Compound, Symmetry, Functional, Refractive index along the b axis at 589 nm, Index of refraction at 589 nm for light polarized 14° from the c-axis, Refractive index at 589 nm in a direction 46° from the a axis
monoclinic C10H6N2O4S2, #14, r²SCAN+rVV10 shifted to the HSE06 gap, 1.17, 1.80, 2.11